At the ωB97X-D3(BJ) level, the gas-phase conversion of Hf(N(CH₃)₂)4 to Hf(N(CH₃)₂)3(SiH₃) by SiH₄ with elimination of HN(CH₃)₂ shows a distance between the Hf and N atoms of the reacting bond in the first reactant of 2.05 Å, a Mayer bond order (MBO) of the reactive Hf–N bond in the first reactant of 1.04, a Hf partial charge in the first reactant (Hirshfeld scheme) of 0.70 e, a r(H-Si) for the reacting bond of reactant 2 of 1.48 Å and a Mayer bond index for the H-Si bond that reacts in the second reactant of 0.96.
According to PBE0-D3(BJ)//ωB97X-D3(BJ), the gas-phase dissociation Ta(NEt)Br3 → TaBr3 + NEt (remark: not checked against measurements; a ground state's spin is unsure) has a 0 K bond dissociation energy of 6.14 eV.
According to HSE06 (partly with r2SCAN force constants) + T-matrix and Boltzmann transport, In(Ga) in GaSb (neutral, 1e20 defects/cm³, 300 K, relaxation-time approximation) (remark: the same calculation in r2SCAN missed its lab check) has a cut-off frequency below which phonon modes account for 50% of the lattice heat conduction of 1.1 THz and a phonon mean-free-path threshold below which 50% of heat conduction occurs of 640 nm.
According to r2SCAN with HSE06 band edges, As(Zn) in ZnSe (remark: such peaks were too low in GaN) has an emission peak energy for radiative hole capture in charge state 0 of 0.89 eV.